DFT results

Within r²SCAN, LaZn3As3 (Pnma) is found to have a heat of formation of -0.72 eV atom⁻¹.

ScRuAl (P4/nmm) was studied in r²SCAN, where its magnetic moment equals 0.00 μ_B/atom.